{"formula": "VWIrPt", "sg": "Pmmm, #47", "case": "lattice parameters set to VWIrNi values", "xc": "DFT-LDA", "computed energy band gap [eV]": 0.00}
{"formula": "Rb₂NiF₆ (rubidium hexafluoronickelate(IV))", "sg": "Fm3̄m, #225", "case": "lattice parameters set to Cs₂NiF₆ values", "xc": "DD-RSH-CAM", "computed energy band gap [eV]": 9.05}
{"formula": "ordered Sn₀.₅Ge₀.₅O₂", "sg": "I4̄m2, #119", "case": "15 GPa", "xc": "HSE", "computed energy band gap [eV]": 3.88}
{"formula": "Ga₄BP₅", "sg": "R3m, #160", "xc": "DD-RSH-CAM", "computed energy band gap [eV]": 1.44}
{"formula": "CsRbNaIrCl6", "sg": "F-43m", "xc": "vdW-DF3-opt2", "computed energy band gap [eV]": 1.42}
{"formula": "3C-SiC", "sg": "F-43m", "case": "+1.5% biaxial strain in the (110) plane, other dimensions held", "xc": "HSE", "computed energy band gap [eV]": 2.14, "measured": "unstrained SiC (β (cubic, diamond-type), F-43m): band gap 2.2 eV"}
{"formula": "Ag₃Tl₃TeSe₅", "sg": "Cm, #8", "xc": "r²SCAN", "computed energy band gap [eV]": 0.00}
{"formula": "GeSiCSn", "sg": "P4̄m2, #115", "xc": "BEEF-vdW", "computed energy band gap [eV]": 0.00}